Computed values

formula; space group; case; functional; remark; result; measured
Na3SbO; P-1, No. 2; (1-10) surface plane; r²SCAN; perhaps lowered by a distortion; surface energy σ 0.4 J/m^2; -
Lu5Cu4Zr10N20; Cm, No. 8; -; r²SCAN; -; heat of formation -1.5 eV per atom; -
PdO2; P-3m1; -; r2SCAN+rVV10; -; K_0 85 GPa; -
TaMoSe2S2; P2/c, No. 13; -; r²SCAN; the magnetic order is undecided; "site magnetic moment (max.) 0.25 Bohr magnetons; volume magnetization μ_0M 0.00 T; absolute value of the spin polarization at E_F 0.00 %; lowest energy among non-FM spin configurations, referenced to FM -1 meV per magnetic atom"; -
Fe2OsAlGe2; I4mm, No. 107; -; r²SCAN; -; "site magnetic moment (max.) 2.60 Bohr magnetons; volume magnetization μ_0M 0.00 T; absolute value of the spin polarization at E_F 0.00 %; lowest energy among non-FM spin configurations, referenced to FM -4 meV per magnetic atom"; -
MgO; Fm-3m; -; r2SCAN+U; -; volumetric mass density 3.60 g/cm3; density 3.6 g/cm³ (periclase, specific gravity)
MgZnVO4; Imma, No. 74; -; r²SCAN; -; mean atomic volume 10 Å3/atom; -
V2Re; I4/mmm, No. 139; -; BEEF-vdW; -; "volumetric mass density 11.57 g/cm3; energy relative to competing phases -10 meV per atom; N(E_F) 0.46 per eV per atom"; -
V6Rh27Cd17Zn12Ge; Fmm2, No. 42; (001) surface plane; the study of adsorption in HSE06+D4 (starting from r2SCAN's structures); -; H adsorption energy (HSE06+D4) -0.17 eV; -
MnGaO3; C2/m, No. 12; -; HSE06; -; "computed minimum direct band gap 2.90 eV; volumetric mass density 5.18 g/cm3; energy relative to competing phases 19 meV per atom"; -
CaPt; P4/mmm; -; r²SCAN; -; "shear modulus 20 GPa; Young's modulus E 55 GPa"; -
Sr2MgCrO6; Fm-3m; -; r2SCAN+U; -; "volumetric mass density 5.03 g/cm3; energy relative to competing phases 109 meV per atom"; -